Simulation summary

When I₆SnSr₂ (C2/m, monoclinic) is calculated with r2SCAN+rVV10, the ΔH_f is -1.46 eV per atom.

We ran r2SCAN+rVV10 on As₂F₈Pd (C2/m, monoclinic) and found that its ΔH_f is -1.95 eV per atom.

We ran DFT-r2SCAN on B₂CuNi₆ (Immm, orthorhombic) and found that its ΔH_f is -0.14 eV per atom.

We ran DFT-r2SCAN on Mn3Pt7 (C2/m) and found that its ΔH_f is -0.55 eV per atom.

When CdGa₄MgS₈ (P4̄, tetragonal) is calculated with DFT-r2SCAN, the ΔH_f is -0.96 eV per atom.

When K₃NbO₈Ti₂ (P3̄m1, trigonal) is calculated with DFT-r2SCAN, the ΔH_f is -2.81 eV per atom.

When Ca₃N₄ (C2/m, monoclinic) is calculated with DFT-r2SCAN, the ΔH_f is -0.65 eV per atom.

We ran r2SCAN+rVV10 on C₁₄H₁₂F₂N₆O₂S (P1̄, triclinic) and found that its ΔH_f is -0.18 eV per atom.

We ran DFT-r2SCAN on Al₂IrV (P4/mmm, tetragonal) and found that its ΔH_f is -0.64 eV per atom.

When CaCo4O8 (C2/m) is calculated with r2SCAN+U, the ΔH_f is -1.40 eV per atom.

When Br₄InMgRb (P2₁/m, monoclinic) is calculated with r2SCAN+rVV10, the ΔH_f is -1.48 eV per atom.

When Hg₂Sr (P6/mmm, hexagonal) is calculated with DFT-r2SCAN, the ΔH_f is -0.56 eV per atom.

When ordered MgTe₀.₈S₀.₂ (P3m1, trigonal) is calculated with r2SCAN+rVV10, the ΔH_f is -1.11 eV per atom.

When Ba₂GaSe₅Sn (Cmc2₁, orthorhombic) is calculated with r2SCAN+rVV10, the ΔH_f is -1.41 eV per atom.

When Au₂SbTb₅ (I4/mcm, tetragonal) is calculated with DFT-r2SCAN, the ΔH_f is -0.89 eV per atom.

When CMn₂Ni₄Zn₂ (I4/mmm, tetragonal) is calculated with DFT-r2SCAN, the ΔH_f is -0.17 eV per atom.